trigonal Li2ZrF6(10-11)/orthorhombic BiVO4(001)
functional: r2SCAN+rVV10
work of interfacial separation: 0.764 J m-2
minimum distance across the interface d_min: 2.05 angstrom
interface dipole: 0.710 eV

Im-3m W(100) on I4/mcm W5Si3(100)
functional: r2SCAN+rVV10
work of interfacial separation: 4.63 J m-2
minimum distance across the interface d_min: 2.42 angstrom
Φ(film) − Φ(substrate): -0.0932 eV

cubic LaRu2(100)/cubic CaS(100)
functional: r2SCAN+rVV10
minimum distance across the interface d_min: 2.37 angstrom
interface dipole: 0.809 eV

Cmcm DyCl3(010) on R3m InGaZnO4(11-20)
functional: r2SCAN+rVV10 with HSE06 band edges
remark: 4f levels left out
hole barrier from the film into the substrate: -1.55 eV
electron barrier from the substrate into the film: 0.250 eV